Simulation summary

amorphous SiO2 surface with 4.1 OH groups per nm², band of the bend of OH bonded to Si (the lower in wavenumber of 2 such; 2 modes per cell) at the reacting site after the step O-H* + SiMe3(OEt) → O-SiMe2(OEt)* + CH4, 1.5 nm² cell by PBEsol (remark: not checked against measurements; one small patch, and a learned potential made the glass; the product may have lower forms; rough, from few k-points) => IR band intensity per simulation cell (sum over both field directions parallel to the surface) 21 km/mol
H-terminated Si(100)-(2×1) (one H per dimer atom), band of the N-C stretch of CH2 bonded to C and N (mixed with the N-C stretch of CH3 bonded to N; one mode per cell) at the reacting site after the step Si-H* + Hf(NEtMe)4 → Si-NEtMe* + HfH(NEtMe)3, 1.2 nm² cell by rev-vdW-DF2 (remark: not checked against measurements; the product may have lower forms) => absolute IR intensity A per cell (E-field perpendicular to the surface) 1.7 km/mol
NH2/NH-terminated amorphous Si3N4 (4.3 NH2/nm², 4.3 NH/nm²), band of the symmetric N-H stretch of weakly hydrogen-bonded NH2 bonded to Si (mixed with the symmetric N-H stretch of weakly hydrogen-bonded NH2 bonded to Hf and Si; one mode per cell) at the reacting site after the step N-H* + HfCl4 → N-HfCl3* + HCl, 1.2 nm² cell by r²SCAN+rVV10 (remark: not checked against measurements; one small patch, and a learned potential made the glass; the product may have lower forms) => absolute IR intensity A per cell (E-field perpendicular to the surface) 7.4 km/mol
hydroxylated monoclinic HfO2(-111), with 2.3 terminal OH and 2.3 bridging OH per nm², band of the bend of OH bonded to two Hf (the 3rd highest in wavenumber of 4 such; one mode per cell) at the reacting site after the step O-H* + RuCp2 → O-Ru(C5H5)* + CpH, 1.3 nm² cell by r²SCAN+rVV10 (remark: not checked against measurements; the product may have lower forms) => absolute IR intensity A per cell (E-field perpendicular to the surface) 2.9 km/mol